Calculated properties

## one added water molecule (whole or as two hydroxyls) in amorphous Ga2O3, at a site beside a void where it rests at charge 0 as two hydroxyls, with O bonded to Ga at 1.88 Å, Ga at 1.95 Å, and O bonded to Ga at 1.99 Å, Ga at 2.03 Å
DD-PBE0 results
remark: a learned potential made the glass; not checked against measurements, and a related check on crystals missed; one site in one model; includes a lasting rearrangement of the glass
energy as two hydroxyls less that as the whole molecule: -0.43 eV

## interstitial H2O (molecular or as 2 OH) in amorphous InGaZnO4 quenched at 3 K/ps, at a site beside a void where it rests at charge 0 as two hydroxyls, with O bonded to Ga at 1.91 Å, Zn at 2.01 Å, Zn at 2.09 Å, and O bonded to Ga at 2.01 Å, In at 2.26 Å
r2SCAN results
remark: a learned potential made the glass; not checked against measurements, and a related check on crystals missed; one site in one model
energy as two hydroxyls less that as the whole molecule: -1.22 eV

## one added water molecule (whole or as two hydroxyls) in amorphous In-Ga oxide (In:Ga = 3:1), at a site beside a void where it rests at charge 0 as two hydroxyls, with O bonded to In at 2.08 Å, In at 2.18 Å, and O bonded to Ga at 2.02 Å, In at 2.11 Å
r2SCAN results
remark: a learned potential made the glass; not checked against measurements, and a related check on crystals missed; one site in one model
energy as two hydroxyls less that as the whole molecule: -0.38 eV

## water interstitial (H2O or 2 OH) in amorphous In-Ga-Zn oxide of atomic ratio In:Ga:Zn = 1:1:4, at a site beside a void where it rests at charge 0 as two hydroxyls, with O bonded to Zn at 2.06 Å, Zn at 2.07 Å, Zn at 2.14 Å, and O bonded to Ga at 2.02 Å, Zn at 2.03 Å, Zn at 2.24 Å
HSE06 (relaxed in HSE06) results
remark: a learned potential made the glass; not checked against measurements, and a related check on crystals missed; one site in one model
energy as two hydroxyls less that as the whole molecule: -0.60 eV

## one added water molecule (whole or as two hydroxyls) in amorphous In-Ga oxide (In:Ga = 1:2), at a site beside a void where it rests at charge 0 as two hydroxyls, with O bonded to In at 2.20 Å, In at 2.42 Å, In at 2.51 Å, and O bonded to Ga at 1.94 Å, Ga at 2.00 Å
HSE06 (relaxed in HSE06) results
remark: a learned potential made the glass; not checked against measurements, and a related check on crystals missed; one site in one model
energy as two hydroxyls less that as the whole molecule: -0.23 eV

## water interstitial (H2O or 2 OH) in amorphous In-Ga-Zn oxide of atomic ratio In:Ga:Zn = 4:1:1, at a site beside a void where it rests at charge 0 as two hydroxyls, with O bonded to Zn at 2.08 Å, In at 2.26 Å, In at 2.26 Å, and O bonded to In at 2.09 Å, In at 2.17 Å
HSE06 (relaxed in HSE06) results
remark: a learned potential made the glass; not checked against measurements, and a related check on crystals missed; one site in one model
energy as two hydroxyls less that as the whole molecule: -0.43 eV

## one added water molecule (whole or as two hydroxyls) in amorphous In-Ga oxide (In:Ga = 2:1), at a site beside a void where it rests at charge 0 as two hydroxyls, with O bonded to Ga at 1.91 Å, In at 2.25 Å, and O bonded to In at 2.09 Å, In at 2.13 Å
HSE06 results
remark: a learned potential made the glass; not checked against measurements, and a related check on crystals missed; one site in one model
energy as two hydroxyls less that as the whole molecule: -0.74 eV

## one added water molecule (whole or as two hydroxyls) in amorphous In-Zn oxide (In:Zn = 1:2), at a site beside a void where it rests at charge 0 as two hydroxyls, with O bonded to Zn at 2.07 Å, Zn at 2.09 Å, In at 2.19 Å, and O bonded to Zn at 2.17 Å, In at 2.20 Å, Zn at 2.21 Å
HSE06 (relaxed in HSE06) results
remark: a learned potential made the glass; not checked against measurements, and a related check on crystals missed; one site in one model
energy as two hydroxyls less that as the whole molecule: -0.62 eV

## one added water molecule (whole or as two hydroxyls) in amorphous Ga-Zn oxide (Ga:Zn = 1:5), at a site beside a void where it rests at charge 0 as two hydroxyls, with O bonded to Ga at 1.83 Å, Zn at 1.89 Å, and O bonded to Zn at 1.97 Å, Zn at 2.07 Å
HISS results
remark: a learned potential made the glass; not checked against measurements, and a related check on crystals missed; one site in one model; includes a lasting rearrangement of the glass
energy as two hydroxyls less that as the whole molecule: -0.12 eV

## water interstitial (H2O or 2 OH) in amorphous In-Ga-Zn oxide of atomic ratio In:Ga:Zn = 3:1:2, at a site beside a void where it rests at charge 0 as two hydroxyls, with O bonded to Zn at 1.97 Å, Zn at 2.04 Å, In at 2.34 Å, and O bonded to Zn at 1.95 Å, Zn at 2.16 Å, In at 2.28 Å
r2SCAN results
remark: a learned potential made the glass; not checked against measurements, and a related check on crystals missed; one site in one model; includes a lasting rearrangement of the glass
energy as two hydroxyls less that as the whole molecule: -0.14 eV

## one added water molecule (whole or as two hydroxyls) in amorphous In-Zn oxide (In:Zn = 2:1), at a site beside a void where it rests at charge 0 as two hydroxyls, with O bonded to Zn at 2.00 Å, In at 2.17 Å, In at 2.56 Å, and O bonded to Zn at 1.93 Å, Zn at 1.98 Å, In at 2.55 Å
r2SCAN results
remark: a learned potential made the glass; not checked against measurements, and a related check on crystals missed; one site in one model
energy as two hydroxyls less that as the whole molecule: -0.62 eV

## one added water molecule (whole or as two hydroxyls) in amorphous In-Zn oxide (In:Zn = 5:1), at a site beside a void where it rests at charge 0 as two hydroxyls, with O bonded to In at 2.14 Å, In at 2.16 Å, and O bonded to In at 2.29 Å, In at 2.29 Å, In at 2.34 Å
DD-PBE0 results
remark: a learned potential made the glass; not checked against measurements, and a related check on crystals missed; one site in one model; includes a lasting rearrangement of the glass
energy as two hydroxyls less that as the whole molecule: -1.19 eV

## water interstitial (H2O or 2 OH) in amorphous In-Ga-Zn oxide of atomic ratio In:Ga:Zn = 1:3:2, at a site beside a void where it rests at charge 0 as two hydroxyls, with O bonded to Ga at 1.94 Å, In at 2.32 Å, and O bonded to Ga at 1.89 Å, In at 2.17 Å
DD-PBE0 results
remark: a learned potential made the glass; not checked against measurements, and a related check on crystals missed; one site in one model
energy as two hydroxyls less that as the whole molecule: -0.21 eV

## water interstitial (H2O or 2 OH) in amorphous In-Ga-Zn oxide of atomic ratio In:Ga:Zn = 10:1:1, at a site beside a void where it rests at charge 0 as two hydroxyls, with O bonded to In at 2.12 Å, In at 2.14 Å, and O bonded to In at 2.12 Å, In at 2.18 Å
r2SCAN results
remark: a learned potential made the glass; not checked against measurements, and a related check on crystals missed; one site in one model
energy as two hydroxyls less that as the whole molecule: -0.77 eV

## one added water molecule (whole or as two hydroxyls) in amorphous Ga-Zn oxide (Ga:Zn = 5:1), at a site beside a void where it rests at charge 0 as two hydroxyls, with O bonded to Ga at 1.93 Å, Ga at 2.11 Å, Ga at 2.11 Å, and O bonded to Ga at 1.93 Å, Ga at 1.97 Å
HSE06 (relaxed in HSE06) results
remark: a learned potential made the glass; not checked against measurements, and a related check on crystals missed; one site in one model
energy as two hydroxyls less that as the whole molecule: -0.17 eV

## water interstitial (H2O or 2 OH) in amorphous In-Ga-Zn oxide of atomic ratio In:Ga:Zn = 2:1:2, at a site beside a void where it rests at charge 0 as two hydroxyls, with O bonded to Zn at 2.09 Å, In at 2.25 Å, In at 2.29 Å, and O bonded to Zn at 1.95 Å, In at 2.30 Å
DD-PBE0 results
remark: a learned potential made the glass; not checked against measurements, and a related check on crystals missed; one site in one model
energy as two hydroxyls less that as the whole molecule: -0.12 eV

## water interstitial (H2O or 2 OH) in amorphous In-Ga-Zn oxide of atomic ratio In:Ga:Zn = 2:1:3, at a site beside a void where it rests at charge 0 as two hydroxyls, with O bonded to Zn at 2.08 Å, In at 2.20 Å, In at 2.30 Å, and O bonded to Zn at 2.00 Å, Zn at 2.01 Å, Zn at 2.31 Å
HSE06 results
remark: a learned potential made the glass; not checked against measurements, and a related check on crystals missed; one site in one model; includes a lasting rearrangement of the glass
energy as two hydroxyls less that as the whole molecule: -0.47 eV

## water interstitial (H2O or 2 OH) in amorphous In-Ga-Zn oxide of atomic ratio In:Ga:Zn = 3:1:1, at a site beside a void where it rests at charge 0 as two hydroxyls, with O bonded to In at 2.15 Å, In at 2.18 Å, Zn at 2.24 Å, and O bonded to In at 2.12 Å, In at 2.29 Å
DD-PBE0 results
remark: a learned potential made the glass; not checked against measurements, and a related check on crystals missed; one site in one model
energy as two hydroxyls less that as the whole molecule: -0.51 eV

## one added water molecule (whole or as two hydroxyls) in amorphous In-Ga oxide (In:Ga = 1:1), mean over sites beside voids
HISS results
remark: a learned potential made the glass; not checked against measurements, and a related check on crystals missed
energy as two hydroxyls less that as the whole molecule: -0.40 eV

## one added water molecule (whole or as two hydroxyls) in amorphous In-Ga-Zn oxide (In:Ga:Zn = 1:1:2), at a site beside a void where it rests at charge 0 as two hydroxyls, with O bonded to Ga at 1.89 Å, Zn at 2.05 Å, and O bonded to Ga at 1.91 Å, In at 2.11 Å
HISS results
remark: a learned potential made the glass; not checked against measurements, and a related check on crystals missed; one site in one model; includes a lasting rearrangement of the glass
energy as two hydroxyls less that as the whole molecule: -0.31 eV

## amorphous In2O3 after uptake of one water molecule (molecular, or dissociative to give two OH), at a site beside a void where it rests at charge 0 as two hydroxyls, with O bonded to In at 2.14 Å, In at 2.21 Å, In at 2.64 Å, and O bonded to In at 2.25 Å, In at 2.29 Å, In at 2.30 Å
HISS results
remark: a learned potential made the glass; not checked against measurements, and a related check on crystals missed; one site in one model; includes a lasting rearrangement of the glass
energy as two hydroxyls less that as the whole molecule: -0.78 eV